First-principles data

compound & symmetry & method & result \\
\hline
WK2Se4 & Pnma & r²SCAN+rVV10 shifted to the HSE06 gap & computed excess of the optical onset over the energy gap 0.22 eV; direct-transition absorption onset at α = 10 × 10⁴ cm⁻¹ 2.35 eV; direct contribution to the absorption coefficient at 589 nm 1.8 per μm; ideal PCE at 0.5 μm absorber thickness (direct transitions only) 19.7 % \\
Ba6N3H2Cl & P-3m1 & r²SCAN+rVV10 & electron DOS effective mass 1.7 m_0; NC (300 K) 5.5e+19 cm⁻³; ΔE to next CB 0.05 eV; hole effective mass 2.4 m_0; density of states effective mass of holes 5.8 m_0; effective density of states in the valence band at 300 K 3.5e+20 cm⁻³ \\
Y2CSb & R-3m & DFT-r2SCAN & mean imaginary part of the interband dielectric function from 800 to 2500 nm 15 \\
Ca3B2S6 & C2/c & DFT-r2SCAN & B/G ratio 2.03; vl 5.52 km/s; shear-wave speed cs 3.01 km/s; Debye velocity 3.36 km/s; TD 364 K; κ_min 0.85 W/m-K \\
Bi8Ni3La4 & P-4m2 & r²SCAN+rVV10 & D(EF) 0.62 per eV per atom \\
CaCrNpO6 & C2/c & DFT-r2SCAN & distance to the convex hull 81 meV atom⁻¹; cohesive energy 5.83 eV per atom; ρ_calc 5.90 g/cm3; formation energy E_f calculated with spin–orbit coupling (SOC) -2.866 eV per atom \\
C8H5FO4 & P21/m & r²SCAN+rVV10 & average Bader charge of C 0.49 e; average Bader charge of H 0.34 e; average Bader charge of O -1.24 e; average Bader charge of F -0.69 e \\
TaUO5 & P2221 & r²SCAN+U & me* 2.60 m_0 \\
CaGeAs & P4/nmm & DFT-r2SCAN & unscreened Drude plasma energy 4.25 eV; smallest principal Drude plasma energy ħω_p 2.53 eV; position of the lowest plasmon resonance 1.32 eV; above-plasmon transparency window width 0.00 eV; solar absorptivity of the opaque material 55 %; daylight transmittance of a 10 nm film 35 % \\
C22H20Mn2N4O12P2 & P-1 & r²SCAN+rVV10 & atomic volume 10.3 Å³/atom \\
CuRhSr & C2/m & DFT-r2SCAN & atomic volume 21.4 Å³/atom \\
TiCr2Tl2Se6 & C2/m & r²SCAN+rVV10 & magnetization 0.26 T \\
Ga7Te10 & R32 & r²SCAN+rVV10 & B/G ratio 1.44; vl 2.98 km/s; shear-wave speed cs 1.79 km/s; Debye velocity 1.98 km/s; TD 187 K; κ_min 0.37 W/m-K \\
L21 InAg2Gd & - & DFT-r2SCAN & wavelength of the dip in reflectivity 450 nm; reflectivity at the dip wavelength 43 % \\
SnPd2Ti2 & Cmcm & DFT-r2SCAN & E_form -0.54 eV per atom \\
Pd2La3Si2N3 & I4/mmm & DFT-r2SCAN & mean imaginary part of the interband dielectric function from 800 to 2500 nm 8.1 \\
USmBa2S6 & P21/c & r²SCAN+rVV10 & number of 3p electrons per sulfur atom in filled states 4.8; centroid of the occupied S 3p PDOS (E_VBM = 0) -1.85 eV \\
IrMn2Ge & P4/mmm & DFT-r2SCAN & number of 3d electrons per manganese atom in filled states 5.6; Mn 3d-band center vs. EF (occupied states) -3.02 eV; number of 5d electrons per iridium atom in filled states 8.1; Ir 5d-band center vs. EF (occupied states) -3.10 eV; number of 4s electrons per germanium atom in filled states 1.5; Ge 4s-band center vs. EF (occupied states) -9.67 eV \\
AcPdScTe3 & P21/m & r²SCAN+rVV10 & atomic volume 28.2 Å³/atom \\
PtPd6Cr & P4/mmm & DFT-r2SCAN & density of states at the Fermi energy including spin-orbit interaction 1.46 per eV per atom \\
ZnAgKS2 & Cmme & r²SCAN+rVV10 & me* 0.40 m_0 \\
CdEuB5O10 & P21/c & DFT-HSE06 & computed band gap 2.79 eV \\
In2Cu3Pd4 & C2/m & DFT-r2SCAN & number of 5p electrons per indium atom in filled states 2.2; In 5p-band center vs. EF (occupied states) -3.71 eV \\
GaZn5Ir4 & C2/m & DFT-r2SCAN & worst-axis resistivity scaling figure of merit ρ0 × λ 21.8 ×10⁻¹⁶ Ω m² \\